{"compound": "fluorinated β-Ga₂O₃(010) with 11.6 F/nm²", "system": "ligand transfer F* + AlCl(CH3)2 → Cl* + AlF(CH3)2, which hands Cl to a top Ga atom (originally bonded to 3 F and 2 O), 1.37 nm² cell", "method": "transition-state theory on RPBE//r²SCAN+rVV10", "remark": "r2SCAN+rVV10 missed its lab check on barriers; a higher saddle may lie on the way; a lower path may exist; the products lie above the transition state; the surface is metastable, as it has a lower form", "log10 of the rate constant of crossing the barrier in s⁻¹ (from the adsorbed state, 150 °C)": 8.3, "log10 of the rate constant of crossing the barrier in s⁻¹ (from the adsorbed state, 250 °C)": 9.3, "log10 of the rate constant of crossing the barrier in s⁻¹ (from the adsorbed state, 350 °C)": 9.9}
{"compound": "a-Al₂O₃ with 7.2 F/nm²", "system": "reaction AlCl2* + F* + HCl(g) → AlCl3* + HF(g) at a top Al atom (originally bonded to 2 O and 2 F), 1.11 nm² cell", "method": "HSE06-D3(BJ)//r²SCAN+rVV10", "remark": "not checked against measurements; a state may be metastable; one patch of a glass that a learned potential made; the surface is metastable, as it has a lower form", "reaction energy of the ligand's uptake [eV]": 1.11}
{"compound": "NiAl(110) (clean surface)", "system": "C atom (bonded to 3 H and N; C-N 1.47 Å; one of 6 alike) of intact adsorbed Ti(NMe2)4, coverage 1.08 per nm²", "method": "r²SCAN+rVV10", "shortest bond length C-H [Å]": 1.09, "longest bond length C-H [Å]": 1.10, "height above the adsorbate-free surface's top heavy atom [Å]": 2.9}
{"compound": "CHCH₂CCCH adsorbed on the Rh(211) surface", "method": "optB88-vdW//rev-vdW-DF2", "remark": "the same calculation in rev-vdW-DF2 missed its lab check", "formation energy (against CH4(g) and H2(g)) [eV]": 4.89}
{"compound": "TaSi2", "space_group": "P6222", "system": "antisite disorder, long-range order parameter 0.76, where 1 is ordered and 0 random", "method": "GGA-PBEsol", "root-mean-square displacement of the atoms from their lattice sites [Å]": 0.23, "largest principal strain against the perfect crystal at equal volume (in any cell, uncertain by up to 2 points) [%]": 1.0}
{"compound": "antipolar orthorhombic (Pbca) HfO2", "system": "clamped to the polar phase's (001) plane at 0% biaxial strain, in its own lowest orientation", "method": "r²SCAN", "remark": "not checked against measurements", "shortest edge of the pseudocubic cell [Å]": 5.010, "middle edge of the pseudocubic cell [Å]": 5.030, "longest edge of the pseudocubic cell [Å]": 5.247}
{"compound": "Re on Pd(110) in pseudomorphic registry", "system": "2 monolayers", "method": "r²SCAN+rVV10", "remark": "the slab's magnetism may be an artefact", "work function [eV]": 4.70, "shortest distance from the first layer to substrate Pd [Å]": 2.74, "Bader charge per atom of the first layer [e]": 0.24, "magnitude of the top layer's Hirshfeld spin moment per atom [μB]": 0.07, "top layer's d-band centre relative to the Fermi level [eV]": -0.87}
{"compound": "otherwise H-passivated Si(001)-2×1 surface with non-rebonded SB steps", "system": "reaction Br* + H* → HBr(g) (recombinative desorption) at two neighbouring atoms of a step's edge (Si-Br and Ge-H), 4.73 nm² cell", "method": "RPBE//r²SCAN+rVV10", "remark": "r2SCAN+rVV10 missed its lab check on barriers; a spin crossing wasn't calculated; a state with two lone dangling bonds may have a lower, spin-polarized form; its electronic state is in doubt; no saddle was found", "activation barrier [eV]": 2.22}